Ti5Ga3 in C2/c, neutral Ga vacancy (next to 2 Ga and 8 Ti), 32-atom cell, Ga-rich by MACE-MPA-0 (machine-learned potential) → ΔEf 2.4 eV
Pt3TeS2Se3 in P3m1, neutral S-site vacancy (VS) (site 1 of 2), supercell size: 36 atoms, reference: pure elements by HSE06+D3(BJ) (remark: doubtful: it includes the strain energy of another functional's geometry) → ΔEf 2.8 eV
Sn2Si5 in C2/m, neutral Sn-site vacancy (VSn) (next to 3 Si and 1 Sn), Sn-rich environment, 42 atoms per supercell by r²SCAN+rVV10 (remark: doubtful: it includes the strain energy of another functional's geometry) → ΔEf 3.1 eV
YPtZnAl2 in I4mm, neutral Y-site vacancy (VY), supercell size: 25 atoms, reference: pure elements by r²SCAN+SOC → ΔEf 4.2 eV
CuNi3Sn2Sb in Cm, neutral Cu-site vacancy (VCu), supercell size: 35 atoms, reference: pure elements by hybrid DFT (HSE06) (remark: doubtful: it includes the strain energy of another functional's geometry) → ΔEf 0.7 eV
La6RhZn2 in P-62m, neutral O interstitial defect (O_i), supercell size: 27 atoms, reference: pure elements by hybrid DFT (HSE06) (remark: doubtful: it includes the strain energy of another functional's geometry) → ΔEf -5.0 eV
IrCu2Al9 in P4/mmm, neutral Al vacancy (site 1 of 4), 48-atom cell, from the pure elements by hybrid DFT (HSE06) (remark: doubtful: it includes the strain energy of another functional's geometry) → ΔEf 0.4 eV
PdNi2InSb in P3m1, neutral In vacancy, 30-atom cell, from the pure elements by SevenNet-0 (machine-learned potential) → ΔEf 2.2 eV
TiCu2Al in P4mm, neutral Ti-site vacancy (VTi) (site 1 of 3), supercell size: 48 atoms, reference: pure elements by vdW-DF2 (remark: doubtful: it includes the strain energy of another functional's geometry) → ΔEf 0.6 eV
CaYIr2Ga in C2, neutral Ca-on-Y antisite, 35-atom cell, from the pure elements by hybrid DFT (HSE06) (remark: doubtful: it includes the strain energy of another functional's geometry) → ΔEf 1.0 eV
NiSiO3 in C2/c, neutral O-site vacancy (VO) (site 1 of 3), supercell size: 40 atoms, reference: pure elements by r²SCAN+rVV10 (remark: doubtful: it includes the strain energy of another functional's geometry) → ΔEf 5.6 eV
HfSn2SiO8 in Immm, neutral Sn-site vacancy (VSn), supercell size: 24 atoms, reference: pure elements by SevenNet-0 (machine-learned potential) → ΔEf 10.1 eV
CoNi3Si8 in Fmmm, neutral Ni vacancy (site 1 of 2), 24-atom cell, from the pure elements by DFT (PBEsol) → ΔEf 2.8 eV
WMoSe3Te in Pmm2, neutral W-site vacancy (VW) (next to 4 Se and 2 Te), supercell size: 24 atoms, reference: pure elements by r²SCAN+rVV10 → ΔEf 3.8 eV
Sn2Ge7C3 in Cm, neutral Ge-site vacancy (VGe) (site 2 of 7), supercell size: 48 atoms, reference: pure elements by DFT (PBEsol) (remark: doubtful: it relaxed to a cell whose proportions differ from the given one's by over 8%) → ΔEf 1.7 eV
Ti5InGa2 in I4/mcm, neutral In vacancy, 32-atom cell, from the pure elements by optPBE-vdW (remark: doubtful: it includes the strain energy of another functional's geometry) → ΔEf 1.9 eV
Ca2RuPt3Si4 in P-4m2, neutral Ru on the Pt site (RuPt) (5-fold site), supercell size: 30 atoms, reference: pure elements by DFT (r2SCAN) → ΔEf 1.3 eV
FePd7 in Fm-3m, neutral Pd vacancy (next to 2 Fe and 10 Pd), 32-atom cell, Fe-rich by r²SCAN+rVV10 → ΔEf 1.5 eV
LaAl2Si2 in P-3m1, neutral N interstitial defect (N_i), supercell size: 45 atoms, reference: pure elements by hybrid DFT (HSE06) (remark: doubtful: it includes the strain energy of another functional's geometry) → ΔEf -0.6 eV
MgY4Ga3 in P4/mmm, neutral Mg vacancy, 32-atom cell, from the pure elements by DFT (PBEsol) → ΔEf 0.4 eV
MgLa2Ni4Sb3 in P-4m2, neutral La vacancy, 30-atom cell, from the pure elements by hybrid DFT (HSE06) (remark: doubtful: it includes the strain energy of another functional's geometry) → ΔEf 4.3 eV
CsRbTe3 in Cc, neutral Cs on the Rb site (CsRb), supercell size: 30 atoms, reference: pure elements by hybrid DFT (HSE06) (remark: doubtful: it includes the strain energy of another functional's geometry) → ΔEf 0.0 eV
rock-salt SnAs, neutral Sn-site vacancy (VSn), Sn-rich environment, 32 atoms per supercell by PET-OMat-S (machine-learned potential) → ΔEf 1.2 eV
Ta2WAl in P4/mmm, neutral Ta-on-Al antisite, 32-atom cell, from the pure elements by hybrid DFT (HSE06) (remark: doubtful: it includes the strain energy of another functional's geometry) → ΔEf 0.5 eV
ordered ZnSe0.5Te0.5 in P3m1, neutral Te on the Se site (TeSe), supercell size: 36 atoms, reference: pure elements by DFT (PBEsol) → ΔEf 0.5 eV
Ti4Co7Ge3Si3 in R3m, neutral Ti vacancy (12-fold site), 34-atom cell, from the pure elements by MACE-MPA-0 (machine-learned potential) → ΔEf 3.0 eV
Ag2CdGeS4 in I-42m, neutral S-site vacancy (VS), supercell size: 32 atoms, reference: pure elements by r²SCAN+SOC (remark: doubtful: it includes the strain energy of another functional's geometry) → ΔEf 2.0 eV
SnGe12Si in R3m, neutral Sn-on-Ge antisite (site 1 of 12), 42-atom cell, from the pure elements by DFT (r2SCAN) → ΔEf 0.6 eV
Ti2Mn2Co2GaAl in P-4m2, neutral Al on the Co site (AlCo), supercell size: 32 atoms, reference: pure elements by DFT (PBEsol) → ΔEf 0.9 eV
Ba3YSb3 in C2/c, neutral Sb-site vacancy (VSb) (next to 2 Y), supercell size: 28 atoms, reference: pure elements by PET-MAD-S 1.6 (machine-learned potential) → ΔEf 3.9 eV
Ga6AlP3As4 in Imm2, neutral Al on the P site (AlP) (site 3 of 3), supercell size: 28 atoms, reference: pure elements by WC (remark: doubtful: it includes the strain energy of another functional's geometry) → ΔEf 2.7 eV
Na2Li2IrO4 in C2/m, neutral O-site vacancy (VO) (4-fold site), supercell size: 27 atoms, reference: pure elements by MACE-MPA-0 (machine-learned potential) → ΔEf 4.0 eV